DFT-r2SCAN predicts that BaTa2O6 (space group Fm-3m, no. 225) has an enthalpy of formation of -3.21 eV atom⁻¹.

r²SCAN+rVV10 gives CaRuSi (space group P4/nmm, no. 129) an enthalpy of formation of -0.70 eV atom⁻¹.

r²SCAN+U predicts that CoFe3O6 (space group C2, no. 5) has an enthalpy of formation of -1.49 eV atom⁻¹.

r²SCAN+U predicts that RbCoO2 (space group Pnma, no. 62) has an enthalpy of formation of -1.38 eV atom⁻¹.

DFT-PBE predicts that TaNi3 (space group I4/mmm, no. 139) has an enthalpy of formation of -0.33 eV atom⁻¹.

DFT-r2SCAN gives Mg3N2 (space group P-4m2, no. 115) an enthalpy of formation of -0.60 eV atom⁻¹. In experiments on Mg3N2 (Ia-3), the formation enthalpy is -461.2 kJ/mol, or -0.956 eV/atom (298 K).

r²SCAN+U predicts that K3CrO(CO3)2 (space group Cmmm) has an enthalpy of formation of -1.93 eV atom⁻¹.

r²SCAN+rVV10 predicts that KBaBiCl6 (space group P-31c) has an enthalpy of formation of -2.00 eV atom⁻¹.